{"compound": "NbHf3CN3", "space_group": "P4/mmm", "method": "MACE-MPA-0 (machine-learned potential)", "bulk modulus [GPa]": 290}
{"compound": "Sc2C", "space_group": "P-3m1", "system": "+1% biaxial strain in the (0001) plane, other dimensions held", "method": "LDA", "density of states within about 0.2 eV of the Fermi level [states/eV per atom]": 0.997, "mean Fermi velocity [10⁵ m/s]": 2.020}
{"compound": "Ru6GeSi2", "space_group": "P-62m", "system": "on the lattice of Pd6GeSi2", "method": "r²SCAN", "net moment [μB per atom]": 0.32}
{"compound": "CuRuBaGe2", "space_group": "I-4m2", "method": "GGA-PBEsol", "lowest optical phonon at the zone centre (negative if imaginary) [cm⁻¹]": 92.86, "resistivity from phonons at 300 K (in the basal plane) [μΩ cm]": 34.10, "resistivity from phonons at 300 K (along c) [μΩ cm]": 101.9, "electron-phonon coupling constant λ": 0.411, "electrons' mean free path at 300 K [nm]": 4.164}